Computed values

| Formula | Symmetry | System | experiment | Functional | Remark | Electron affinity [eV] |
|---|---|---|---|---|---|---|
| MgZn2Se3(11-20) surface | No. 156 | 8.1 Å thick film | - | LDA | - | 3.89 |
| germanium-IV(110) surface | - | H-terminated 9.8 Å slab | - | r2SCAN | - | 4.20 |
| Ge5SiAsP5 | - | free-standing 2D crystal | - | r2SCAN | doubtful | 4.13 |
| zinc-blende aluminum nitride(110) surface | - | 10.9 Å thick film | AlN (wurtzite, P63mc): electron affinity 1.9 eV (298 K) | RPBE | - | 2.93 |